[RPBE on rescaled r²SCAN geometries] Ni3Si [Pm-3m], Cl trapped at a vacancy of Ni (remark: not checked against measurements; the small cell strains the interstitial, raising its energy): log₁₀(N_vac/N_host) for a trapped Cl fraction of 0.5 at T = 100 °C = -49.5, log₁₀(N_vac/N_host) for a trapped Cl fraction of 0.5 at T = 400 °C = -27.2, log₁₀(N_vac/N_host) for a trapped Cl fraction of 0.5 at T = 800 °C = -16.8
[PBEsol on rescaled r²SCAN geometries] cubic Nb [Im-3m], Cl at a vacancy trap site (remark: not checked against measurements): log₁₀(N_vac/N_host) for a trapped Cl fraction of 0.5 at T = 100 °C = -39.6, log₁₀(N_vac/N_host) for a trapped Cl fraction of 0.5 at T = 400 °C = -22.4, log₁₀(N_vac/N_host) for a trapped Cl fraction of 0.5 at T = 800 °C = -14.5